According to HSE06, Cs4Zn7Sn6Sb10 (R3c, #161) has a computed energy gap of 0.64 eV.

According to PBEsol, NbB4 (P63/mmc) has a computed energy gap of 0.00 eV.